Simulation summary

At the DFT-PBE level, GaInPAs (P3m1, #156) shows an energy of formation of -0.3 eV/atom.

At the DFT-r2SCAN level, a free-standing 2D crystal of WSSe (two layers, turned 180°, Se over S) shows a calculated smallest direct gap of 1.290 eV.

According to AM05, PbLa3 (Pm-3m, #221) (remark: doubtful: it includes the strain energy of another functional's geometry) has an energy of formation of -0.4 eV/atom.

At the TPSS level, RuTiBa2O6 (P4/mmm, #123) shows a net moment of 0.2 μB/atom.

According to vdW-DF2, TiHfSiGe (Pmmm, #47) (1 + 1 superlattice) (remark: doubtful: it relaxed to a cell whose proportions differ from the given one's by over 8%) has a density of states within about 0.4 eV of the Fermi level of 0.558 states/eV per atom.

At the PBEsol+D3 level, cubic PbCsBr3 (Pm-3m, #221) shows a mean electron mass of 0.17 m_e.

At the PBE+D3(BJ) level, a free-standing 2D crystal of WS2 (two layers, turned 180°, S over a hollow) shows a lattice constant a of 3.158 Å, a mean distance to the nearest neighbour of 2.409 Å, a height between the outermost atoms of 9.298 Å and a spacing of the two layers' centres of 6.146 Å.

According to DFT-PBEsol, a free-standing 2D crystal of ScGe2SbS5 (two layers, parallel, S over S) (remark: doubtful) has a work function of 6.4 eV.

According to DFT (LDA), a free-standing 2D crystal of GaInSe2 (two layers, turned 180°, Se over a hollow) (remark: doubtful) has an ionization energy of 5.8 eV.

At the DFT-r2SCAN level, Pt2La2SiGe (Pmm2, #25) (2 + 2 superlattice) shows a density of 9.409 g/cm³, a mean distance to the nearest neighbour of 2.707 Å, a lattice constant a of 4.271 Å, a lattice constant b of 4.279 Å, a lattice constant c of 14.84 Å and a mean distance from Ge to its 3 nearest neighbours of 2.511 Å.

According to DFT-PBE, PbSnP2 (P2/m, #10) (1 + 1 superlattice) has a volume of 28 Å³/atom.

According to DFT (LDA), CdHgSTe (P3m1) has an energy of formation of -0.3 eV/atom.

At the r2SCAN+rVV10 level, a sheet of SbBiSeTe2 (two layers, turned 180°, Te over Te) shows a calculated smallest direct gap of 0.962 eV.

According to DFT-PBEsol, BiBa4Sb (P4/mmm, #123) (2 + 2 superlattice) has a density of states within about 0.4 eV of the Fermi level of 0.741 states/eV per atom.

According to DFT-r2SCAN, a free-standing 2D crystal of ZrSeTe has a density of states within about 0.2 eV of the Fermi level of 0.182 states/eV per atom.

At the SevenNet-0 (machine-learned potential) level, MgLi2GeO4 (C2/m, #12) shows an energy of formation of -2.1 eV/atom.

According to rSCAN, a free-standing 2D crystal of Bi2Te2Se (two layers, parallel, Te over Se) has an ionization energy of 5.3 eV.

At the DFT-PBE level, InAlScYN4 (Cm, #8) (1 + 1 superlattice) shows an energy of formation of -1.0 eV/atom.

At the DFT-PBEsol level, NbTaLi2O6 (R3, #146) (1 + 1 superlattice) (remark: doubtful) shows a mean electron mass of 1.22 m_e.

At the DFT-PBE level, Sn2CuAg5 (Pmm2, #25) shows a density of states within about 0.4 eV of the Fermi level of 0.278 states/eV per atom.

At the DFT-PBEsol level, InScN2 (P3m1, #156) (3 + 3 superlattice) shows a volume of 14 Å³/atom.

According to PBE+D3, a free-standing 2D crystal of CdCl2 has an energy of formation of -1.1 eV/atom.

At the DFT-PBEsol level, YLaGd2O6 (P3m1, #156) (1 + 1 superlattice) shows a net moment of 1.4 μB/atom.

According to DFT (LDA), TiSnO4 (Cmmm) (3 + 3 superlattice) has a calculated band gap of 1.8 eV.

According to DFT-PBE, HgCdSSe (P222, #16) (2 + 2 superlattice) has a volume of 28 Å³/atom.

According to DFT-PBEsol, Co3Ta (I4/mmm, #139) has a density of states within about 0.4 eV of the Fermi level of 1.163 states/eV per atom, a spin polarisation near the Fermi level of -30.72 % and a largest spin moment on one atom of 0.877 μB.

At the DFT-HSE06 level, Ru2LaKO6 (P4/mmm, #123) (remark: doubtful) shows a net moment of 0.4 μB/atom.

According to DFT (LDA), a sheet of InGaSSe (two layers, parallel, Se over S) (remark: doubtful) has an ionization energy of 5.9 eV.

According to WC, a free-standing 2D crystal of VTe2 (two layers, turned 180°, Te over V) has a net moment of 0.3 μB/atom.

According to SCAN, V4Ga2PN (P-6m2) (2 + 2 superlattice) has a density of states within about 0.4 eV of the Fermi level of 0.708 states/eV per atom.

According to DFT-r2SCAN, a free-standing 2D crystal of HfSeTe (remark: doubtful) has a work function of 4.8 eV.

According to SevenNet-l3i5 (machine-learned potential), Sn2ZnNa6 (C2/m, #12) has an energy of formation of -0.2 eV/atom.